formula, space group, case, functional, remark, result
a-Si2N2O, -, "reaction Si-N + HBr → Si-Br + H-N of one molecule with one Si-N bond, at one 1.87 Å bond picked for a low product, with the attacked Si bonded to 1 O and 3 N, and the leaving N to 3 Si at angles of 89° and 153° to the bond, at the transition state", r2SCAN+rVV10, a learned potential made the glass, net Bader charge of the silicon atom under attack 3.02 e; Bader effective charge of the departing N atom -2.12 e; Bader charge of the bromine from the molecule -0.39 e; Bader charge on the transferred H atom 0.27 e
C, Fd-3m, "Re on C's site, in its lowest form at each charge", DFT-r2SCAN, -, "relaxation volume for q = -1, EF at the VBM 15.0 Å^3; relaxation volume at charge -1, Fermi level at the bottom of the conduction band 14.2 Å^3; rate of change of the formation energy with equibiaxial tensile strain in (001), charge -1, Fermi level at the top of the valence band -752 meV/%; strain derivative of the defect formation energy under uniaxial tension along [110], charge state -1, Fermi level at the VBM -371 meV/%"
amorphous InZnO_x (In/Zn = 2/1), -, "O atom (bonded to 2 In and 2 Zn at 1.96 to 2.20 Å), quenched structure 1, no defects", HSE06 on r2SCAN geometries, such values missed their lab check; a learned potential made the glass, ¹⁷O QCC (C_Q) -0.79 MHz
the gas-phase dissociative electron attachment e⁻ + TiCl3(NHMe) → TiCl2(NHMe)⁻ + Cl, -, -, B2GP-PLYP-D3(BJ)//ωB97X-D3(BJ), not checked against measurements, thermochemical threshold Eth(0 K) 3.19 eV
gas-phase ion-pair formation e⁻ + TaCl3(OMe) → TaCl3⁻ + OCH3⁺ (rearranged) + e⁻, -, -, r2SCAN-D4//ωB97X-D3(BJ), not checked against measurements; a ground state's spin is unsure, thermochemical threshold Eth(0 K) 10.58 eV
gaseous TiF4(NCMe), -, name: (acetonitrile)tetrafluorotitanium, ωB97M-V//ωB97X-D3(BJ), not checked against measurements, IE_v 13.26 eV; adiabatic ionization energy (rearranged cation) 10.96 eV; electron affinity at the fixed neutral geometry 0.10 eV; adiabatic EA with the anion optimized to a complex of weakly interacting fragments 1.75 eV; anion VDE (anion is a weakly bound complex of fragments) 3.26 eV
gaseous TaOI2, -, name: diiodooxotantalum, ωB97X-D3(BJ), -, "ω_1 (harmonic, 6 modes in ascending order) 40 cm^-1; ω_2 (harmonic, 6 modes in ascending order) 52 cm^-1; ω_3 (harmonic, 6 modes in ascending order) 174 cm^-1; ω_4 (harmonic, 6 modes in ascending order) 196 cm^-1; ω_5 (harmonic, 6 modes in ascending order) 277 cm^-1; ω_6 (harmonic, 6 modes in ascending order) 1042 cm^-1"
wurtzite gallium(III) nitride, "P63mc, hexagonal", "gallium vacancy paired with nitrogen-site arsenic, total magnetic moment 0 μB for q = -1 and 1 μB for q = -2", DFT-r2SCAN, the same atoms are lower as another defect; one charge is never the lowest (negative U); such values missed their lab check, 0 K emission peak width (FWHM) for capture of a VBM hole by the -2 charge state 0.34 eV
orthorhombic (Pca2_1) Hf0.5Zr0.5O2(001) ferroelectric capacitor with Ti-terminated TiN(111) electrodes at zero bias, -, "8 cation planes thick, ordered alloy, rock-salt TiN strained to fit the film, abrupt single-domain model, polarization counted from cubic fluorite, with 1/2 N added for each outermost cation at its top interface, at the bottom electrode", spin-polarized r2SCAN+rVV10 on geometries relaxed without spin, "the same calculation in r2SCAN+rVV10 missed its lab check; a band edge is near the Fermi level in r2SCAN+rVV10, so carriers may spill into the film; includes any change in the interface's bonding", ΔΦB for electrons (P away from electrode − P toward electrode) 0.28 eV
B-doped silica glass with B/Si = 4/15 (simulated as Si30B8O72), -, "one Ar atom, at rest in the deepest energy well of a single cell, centered 3.3 Å from the closest atom of the undisturbed matrix, with a closest contact of 3.33 Å between Ar and B", r2SCAN+rVV10, the glass is a bond-switching model, Bader topological charge of Ar 0.00 e; Δr_max of the host atoms 0.06 Å; strain energy stored in the glass 0.00 eV
CHCHCHCCHCO on Ir(111), -, -, rev-vdW-DF2, -, q_ads (Bader) -0.86 e; work function change upon adsorption at one adsorbate per 1.03 nm² -0.75 eV; largest harmonic frequency of the adsorbed species 3022 cm^-1
GaMe2(OiPr) adsorbed on bare Cu(111), -, molecularly adsorbed at 0.67 per nm², rev-vdW-DF2, "the same calculation in r2SCAN+rVV10 missed its lab check; counts from the monomer, though the vapour can be largely dimers", adsorption energy (negative if bound) -1.25 eV
amorphous InGaZnO4, -, "O atom (bonded to 3 In and 1 Zn; 2.62 Å from the defect) at an O vacancy (charge 0; the missing O was bonded to 3 In and 1 Zn; nearest metals In at 1.5 Å, In at 2.0 Å, In at 2.4 Å, Zn at 2.5 Å and Zn at 3.1 Å)", DFT-r2SCAN, not checked against measurements; a learned potential made the glass; with the core hole its sign may differ, "O 1s binding energy shift in the initial-state approximation, relative to the O mean in the pristine film 0.10 eV; initial-state O 1s core-level binding energy shift relative to the same atom in the defect-free structure 0.23 eV"
gaseous HfCl2I⁻, -, anion of: dichloroiodohafnium, ωB97M-V//ωB97X-D3(BJ), -, multiplicity of the electronic ground state 1
gold atom replacing tungsten in a free-standing 2H-WSe2 monolayer, -, -, DFT-HSE06, "such sites, shapes and spins missed their lab check", "nearest-neighbour Au–Se distance in charge state +1 2.48 Å; Bader net charge on gold in charge state +1 0.01 e; M_tot (spin only, q = 0) 3 μ_B; nearest-neighbour Au–Se distance in charge state 0 2.46 Å; Bader net charge on gold in charge state 0 0.04 e; nearest-neighbour Au–Se distance in charge state -1 2.46 Å"
gas-phase complex formed between MoO2Cl2 and H2O prior to the addition step that gives MoO(OH)2Cl2, -, singlet state, ωB97X-D3(BJ), -, distance between the H and O atoms whose bond is broken in the reaction 0.97 Å; H-O MBO (bond broken on reaction) 0.96; Mo–O distance (bond formed in the reaction) 2.43 Å; Mo-O Mayer bond order (bond formed by the reaction) 0.23; H–O distance (bond formed in the reaction) 3.51 Å; H-O Mayer bond order (bond formed by the reaction) 0.00
the reaction MoCl5* → MoCl4* + Cl* on Mo(110) precovered with 10.7 H per nm², -, 1.12 nm² cell, harmonic transition-state theory on optB88-vdW//rev-vdW-DF2, "the same calculation in rev-vdW-DF2 missed its lab check on clean surfaces' barriers; the saddle has no imaginary mode on a rigid slab; the layer rearranges into a higher form than its reference, and a lower one may exist; may be too fast, as any rise to the separated fragments isn't counted", "log10 of the reactive sticking probability at 300 °C, assuming no blocking by the layer 0.0"
gas-phase reaction ZrCp(OH)3 → ZrCp(OH)2 + OH, -, -, a collision-limit estimate on ωB97M-V//PBE0-D3(BJ), not checked against measurements, upper bound on log10(k∞/s⁻¹) at 200 °C -37.7; upper bound on log10(k∞/s⁻¹) at 300 °C -28.3; upper bound on log10(k∞/s⁻¹) at 400 °C -21.8
polar o-HfO2 with 9.38% of the cations replaced by Pb and 4.69% of the O sites left vacant as compensation, -, "unstressed, one Hf29Pb3O61 SQS, +P to −P along the lowest unconstrained path located, 32 f.u. switched", DFT-r2SCAN, not checked against measurements, polarization reversal barrier 56.3 meV per formula unit
V_Si near the fully strained Si0.5Ge0.5/Si(001) heterointerface, -, "0.7 Å into the Si from interface 1, at a site bonded to 1 Ge + 3 Si, Fermi level at the VBM of Si0.5Ge0.5, against Si", HISS, one site in one model; not checked against measurements, formation energy for a defect charge of +2 4.90 eV; formation energy for a defect charge of +1 4.54 eV
baddeleyite-type hafnium dioxide, -, "interstitial iron, charge state +3, 3 unpaired electrons, free-carrier scattering neglected, defect concentration 1 × 10²⁰ cm⁻³, directionally averaged", HSE06 (partly with r2SCAN force constants) + T-matrix and Boltzmann transport, the same calculation in r2SCAN missed its lab check on dopants that give free carriers; the defect's scattering is probably a little low; leaves out scattering by the defect's spin or reorientation; the host's anharmonic force constants fit less well than usual, lattice thermal conductivity at 300 K with a boundary scattering length of 20 nm 4.47 W/(m K); lattice thermal conductivity at 300 K with a boundary scattering length of 100 nm 6.61 W/(m K); lattice thermal conductivity at 300 K with a boundary scattering length of 1000 nm 9.11 W/(m K)
"Si0.5Ge0.5(100), with OH on each dimer's Si and H on its Ge, on alternate sides of the row", -, "etch step (*Ge)(*GeH)(*Si)Si(OH) + H2O(g) + H2O(g) → (*Ge)(*GeH)Si(OH)2 + *SiH + H2O(g) (H2O breaking the Si-Si back bond, with a second H2O as the proton's relay), at the Si that starts bonded to O at 1.66, Si at 2.36, Ge at 2.40 and Ge at 2.47 Å, whose 2.36 Å bond breaks, 1.22 nm² cell", transition-state theory on rev-vdW-DF2//r2SCAN+rVV10, r2SCAN+rVV10 missed its lab check on barriers; one random arrangement of the alloy, log10 of the elementary-step rate constant in s⁻¹ from the adsorbed state at T = 25 °C -14.7; log10 of the elementary-step rate constant in s⁻¹ from the adsorbed state at T = 250 °C -3.8; log10 of the elementary-step rate constant in s⁻¹ from the adsorbed state at T = 600 °C 2.1
single B_Si defect 4.6 Å beneath the Si-terminated NiSi2(111) surface, -, -, rev-vdW-DF2, this method missed its lab check on pure metals, "substitution energy of B for Si (B referenced to gas-phase BH3 minus 3/2 H2, Si to solid Si) 0.43 eV"
P2 on Si-terminated NbSi2(10-12), -, -, RPBE//rev-vdW-DF2, the same calculation in rev-vdW-DF2 missed its lab check; the surface itself rearranges, E_form using PH3 gas and H2 gas as references -1.95 eV